Formula; Symmetry; Functional; Remark; Heat of formation [eV per atom]
Ag8In2SnPbSb4; Cmmm, no. 65; DFT (LDA); -; 0.2
PbZn5S4Se2; P3m1; BEEF-vdW; -; -0.7
Sr6SbP5; P31m; DFT-r2SCAN; -; -1.2
CF5NS2; P-1, no. 2; r²SCAN+D3(BJ); -; -1.1
Nb3TaRu4; P4/mmm; DFT-r2SCAN; -; -0.3
MnFeF6 (manganese iron fluoride); R-3, no. 148; DFT-PBEsol; not the ground state; -2.2
Ba2Li2STeF2; P4mm, no. 99; rev-vdW-DF2; -; -2.5
IrSnS4; P2/m; rVV10; -; -0.5